With DFT-r2SCAN, we obtain for Sr3Bi2O [Cmcm] a ΔE_f of -1.65 eV atom⁻¹. With AM05, we obtain for Sr3SiO [Pnma] (remark: doubtful: it includes the strain energy of another functional's geometry) a ΔE_f of -1.46 eV atom⁻¹. Calculations on Zr4NiGa [I422] with MACE-MPA-0 (machine-learned potential) yield a ΔE_f of -0.37 eV atom⁻¹. With PET-MAD-S 1.6 (machine-learned potential), we obtain for HfNb4C3 [P6_3/mmc] a ΔE_f of -0.60 eV atom⁻¹. Calculations on Co2Pt2NiAl5 [Amm2] with DFT-HSE06 yield a ΔE_f of -0.82 eV atom⁻¹. With PET-OMat-S (machine-learned potential), we obtain for Cu3Ru3Ir2 [P-3m1] a ΔE_f of 0.11 eV atom⁻¹. Calculations on In4Sn2GaBi [P-4m2] with DFT-PBEsol yield a ΔE_f of 0.03 eV atom⁻¹. Calculations on GaAl2AsSb2 [Cm] with WC (remark: doubtful: it includes the strain energy of another functional's geometry) yield a ΔE_f of -0.21 eV atom⁻¹.